Simulation summary

| formula | space group | case | method | E<sub>vac</sub> − E<sub>VBM</sub> [eV] |
|---|---|---|---|---|
| Al<sub>4</sub>P<sub>3</sub>As(11-20) surface | R3m | 9.8 Å film | BLYP | 5.34 |